## dissociation of adsorbed cyclo[CH(SiH)CHCHCHCH] into adsorbed Cp and SiH on Si-terminated PtSi(011) (lattice parameters b < a < c)
RPBE//rev-vdW-DF2 results
forward activation barrier from the adsorbed reactant: 0.73 eV

## the reaction PH2* → PH* + H* on Co(0001)
rev-vdW-DF2 results
remark: not checked against measurements
reaction energy relative to isolated adsorbed species, without coadsorbate interactions: -0.49 eV

## gas-phase dissociative ionization e⁻ + CoCl2(tmeda) → CoCl2⁺ + tmeda + 2 e⁻, tmeda: tetramethylethylenediamine
r2SCAN-D4//ωB97X-D3(BJ) results
remark: not checked against measurements
thermodynamic threshold (T = 0 K): 12.19 eV

## gaseous Ni(tmeda)Cl2, 10 Pa in 100 Pa of N2, tmeda: tetramethylethylenediamine
unimolecular rate theory on ωB97M(2)//PBE0-D3(BJ) results
remark: the same calculation in ωB97M-V missed its lab check on main-group rates
log10 of an upper bound on the total one-step unimolecular decomposition rate in s⁻¹ at 100 °C: -14.6
log10 of an upper bound on the total one-step unimolecular decomposition rate in s⁻¹ at 200 °C: -7.6
log10 of an upper bound on the total one-step unimolecular decomposition rate in s⁻¹ at 300 °C: -3.0
log10 of an upper bound on the total one-step unimolecular decomposition rate in s⁻¹ at 400 °C: 0.2
temperature for an upper-limit total one-step unimolecular decomposition rate of 0.01 s⁻¹: 330 °C

## Ta(NH2)I4* + H* → Ta(NH2)I3* + HI* on the N-terminated ε-TaN(10-11) surface
RPBE//rev-vdW-DF2 results
remark: this method puts whole depositions too far uphill
reaction energy relative to isolated adsorbed species, without coadsorbate interactions: 1.30 eV

## Ta at the (221)[1-10] Σ9 STGB of fcc Cu, Cu-site substitution, solute areal density 1.3 nm⁻²
PBEsol + Landauer transport results
remark: the same calculation in r2SCAN missed its lab check on pure metals' clean boundaries; may not be converged
increase in resistance-area product over the clean boundary: 0.222 fΩ m²
RA product: 0.469 fΩ m²
mean probability of electron backscattering at the interface: 34.8 %
specific Landauer conductance (per unit area): 0.7427 ×10¹⁵ S/m²

## monoclinic HfO2 [P21/c], C on O's site, on the O site with 3 Hf neighbours at a mean 2.08 Å, net spin 0 μB at charge +4 and 1 μB at charge +3, in a metastable form at charge +4
HISS results
remark: it has rearranged away from the named sites; such values missed their lab check
reorganisation energy λ for q = +4, starting at the q = +3 equilibrium geometry: 1.50 eV
dimensionless Huang–Rhys coupling constant S for the defect relaxing in charge state +4 from its charge +3 geometry: 40
effective phonon frequency ħΩ for charge state +4 in the +4/+3 configuration coordinate diagram: 33 meV
reorganisation energy λ for q = +3, starting at the q = +4 equilibrium geometry: 1.50 eV
dimensionless Huang–Rhys coupling constant S for the defect relaxing in charge state +3 from its charge +4 geometry: 40
effective phonon frequency ħΩ for charge state +3 in the +4/+3 configuration coordinate diagram: 33 meV

## gaseous CH3I⁻, doublet, in loosely held pieces, anion of: iodomethane
ωB97X-D3(BJ) results
Hirshfeld partial charge on carbon: -0.17 e
Hirshfeld charge per H atom: 0.03 e
Hirshfeld partial charge on iodine: -0.91 e
Hirshfeld ρs(C): 0.84
unpaired spin population on each hydrogen from Hirshfeld analysis: 0.05
Hirshfeld ρs(I): 0.00

## Al vacancy on Al-terminated D023 Al3Zr(101), ideal bulk truncation, energetically most favorable termination
RPBE results
remark: not checked against measurements
effective formation energy at 300 °C relative to the stoichiometric bulk crystal: 0.34 eV

## Zn at the (10-12)[1-210] symmetric tilt boundary in hexagonal close-packed Ru, Ru-site substitution, solute areal density 5.84 nm⁻²
r2SCAN + Landauer transport results
remark: this method missed its lab check on pure metals' clean boundaries; may not be converged
increase in resistance-area product over the clean boundary: 0.175 fΩ m²
RA product: 0.719 fΩ m²
mean probability of electron backscattering at the interface: 55.6 %
specific Landauer conductance (per unit area): 0.7735 ×10¹⁵ S/m²

## Zn segregant at the Ti-terminated Cu(111)/TiN(111) coincidence interface, substitution at the most open Cu site, coverage one solute per 0.66 nm², 4 and 3 surface cells matched, relative rotation 30°, TiN strained -2.4% and -2.4%
r2SCAN results
remark: not checked against measurements; an idealized interface, with no sites tried inside the TiN
energy of the segregated solute minus that of the solute on a substitutional site in bulk Cu: 0.02 eV

## TiSi [Pnma], 0.2 at.% excess Si
r2SCAN + transition-state theory with r2SCAN vibrations results
remark: this method missed its lab check on diffusion in compounds; leaves out a mechanism that could be faster; a lower path may exist
local Arrhenius slope −kB ∂ln D/∂(1/T) at 300 °C for net-transport, non-tracer D of Si along c: 2.93 eV
base-10 logarithm of the net-transport diffusion coefficient of silicon along [001], as distinct from its tracer value, in cm²/s at 100 °C: -44.9
base-10 logarithm of the net-transport diffusion coefficient of silicon along [001], as distinct from its tracer value, in cm²/s at 300 °C: -31.1
base-10 logarithm of the net-transport diffusion coefficient of silicon along [001], as distinct from its tracer value, in cm²/s at 400 °C: -27.3
D0,c(Si), net-transport diffusivity, not tracer: 4e-06 cm²/s
Va of D_Si parallel to the c-axis (net-transport diffusivity, not tracer): 1.46 atomic volumes